AgHg<sub>2</sub>GaSe<sub>2</sub>S<sub>2</sub> in Cm, on the lattice of AgHg2InSe2S2 / PET-MAD-S 1.6 (machine-learned potential) / minimum optical phonon frequency ω<sub>min</sub> at the Γ point (imaginary modes negative) 20.53 1/cm
SrThI<sub>6</sub> in R-3 / PET-MAD-S 1.6 (machine-learned potential) / minimum optical phonon frequency ω<sub>min</sub> at the Γ point (imaginary modes negative) 27.95 1/cm
Zr<sub>2</sub>Ti<sub>2</sub>PbP in I4mm / MACE-MPA-0 (machine-learned potential) / minimum optical phonon frequency ω<sub>min</sub> at the Γ point (imaginary modes negative) 89.71 1/cm
PtAl6Si2 in P-62m / DFT (PBEsol) / minimum optical phonon frequency ω<sub>min</sub> at the Γ point (imaginary modes negative) 86.48 1/cm / phonon-limited in-plane resistivity ρ<sub>ab</sub> at room temperature 31.64 μΩ cm / phonon-induced electrical resistivity in the c direction at room temperature 11.14 μΩ cm / electron-phonon coupling parameter 0.552 / conduction-electron mean free path at room temperature 8.137 nm